Simulation summary

Ba2CuGe3 (Fmmm, no. 69), neutral Cu-on-Ge antisite (CuGe) (site 1 of 2), vs. pure elements, 24 atoms/cell by r2SCAN+SOC -> formation energy 1.58 eV